- SiBr₄ adsorbed on a bare TiSi₂ (C54) (001) slab, coverage 0.64 per nm², reacted: split into SiBr2 (on Si and Ti) and 2 × Br (on Ti), 2 Br-Si bonds opened: optB88-vdW (remark: not checked against measurements; the thin slab distorts; the surface is metastable, as it has a lower form; other products may be lower) reactive chemisorption energy, gas-phase reference (negative = exothermic) -4.38 eV
- gaseous SiF4(py), name: tetrafluoro(pyridine)silicon: ωB97X-D3(BJ) min. Si-F distance (centre to ligand) 1.601 Å, longest Si(center)–F(ligand) distance 1.611 Å, Si–N separation 2.108 Å, smallest ∠(F–Si–F) 96 deg, largest ∠F–Si–F 119 deg, smallest fluorine–silicon–nitrogen angle 83 deg
- gas-phase negative ion formation via e⁻ + GaBr₃ → GaBr₂⁻ + Br: B2GP-PLYP-D3(BJ)//ωB97X-D3(BJ) (remark: not checked against measurements) thermochemical threshold Eth(0 K) 0.41 eV
- gaseous BH(OMe), name: hydrido(methoxo)boron: ωB97M-V//ωB97X-D3(BJ) (remark: not checked against measurements) vertical ionization energy 7.84 eV, ionization energy (adiabatic) 6.22 eV, adiabatic electron affinity EA_ad 0.16 eV, first VDE of the corresponding monoanion 0.43 eV
- Ge_i in amorphous Al₂O₃, charge state q = +3, lowest-energy site per supercell, averaged over supercells: r²SCAN (remark: this method missed its lab check; a learned potential made the glass) distance from Ge to its nearest neighbor 1.85 Å
- gas-phase dissociation TaCl4(SMe) → TaCl3(SMe) + Cl: r2SCAN-D4//ωB97X-D3(BJ) (remark: not checked against measurements) 0 K bond dissociation energy 3.74 eV
- gaseous Ga(OMe)3, name: trimethoxogallium: ωB97M-V//ωB97X-D3(BJ) O(2p) character of the hole left by vertical ionisation 78 %, H(1s) character of the hole left by vertical ionisation 14 %, C(2p) character of the hole left by vertical ionisation 6 %, root-mean-square radius of the orbital emptied on vertical ionisation 2.1 Å
- OH⁻ formation from gaseous Si(OH)₃ by electron-induced ion-pair dissociation, leaving Si(OH)₂⁺: CCSD(T)//ωB97X-D3(BJ) (remark: not checked against measurements) thermochemical threshold Eth(0 K) 10.75 eV